formula	symmetry	theory	remark	magnetic moment [μ_B/atom]
palladium silicide (PdSi₂)	Fm-3m, #225	r²SCAN	-	0.00
AlB₂Li₃O₆	P-1, #2	r²SCAN	-	0.00
thorium technetium silicide (ThTc₂Si₂)	I4/mmm, #139	r²SCAN	-	0.00
strontium niobium oxide (Sr₆Nb₇O₂₁)	R-3, #148	r²SCAN	-	0.00
scandium gallium oxide (ScGaO₃)	P6₃cm, #185	PBE0	-	0.00
strontium lutetium niobium oxide (Sr₂LuNbO₆)	P2₁/c, #14	r²SCAN	-	0.00
cupromolybdite (Cu₃Mo₂O₉)	-	r²SCAN	-	0.00
tin selenide (SnSe₃)	P2₁/m, #11	r2SCAN+rVV10	-	0.00
painite (Al₉BCaO₁₈Zr)	-	r²SCAN	-	0.00
LaCr4Al8	I4/mmm	r²SCAN	-	0.00
lithium rhodate(IV)	C2/m, #12	r²SCAN	the magnetic order is undecided	0.17
zinc-blende indium bismuthide	-	r2SCAN+rVV10	-	0.00
tantalum niobium carbide (Ta₂NbC₂)	C2/c, #15	r²SCAN	-	0.00
AgAsO₃	R-3, #148	r²SCAN	-	0.00
Mn₈Co intermetallic	I4/mmm, #139	r²SCAN	-	0.00
anti-Ruddlesden-Popper Sr4P2O	I4/mmm	r²SCAN	-	0.00
LiCoAsO4	Pnma	r2SCAN+U	-	0.00
Ge₂SSe	Pmc2₁, #26	rev-vdW-DF2	-	0.00
lanthanum thorium silicide (LaTh₂Si₆)	P6/mmm, #191	r²SCAN	-	0.00
barium iron hydride (BaFe₂H₆)	P6/mmm, #191	r²SCAN	the magnetic order is undecided	0.00
orthorhombic yttrium orthoferrite	Pnma, #62	r2SCAN+U	-	0.00
W₇Cr intermetallic	Im-3m, #229	OFR2	-	0.00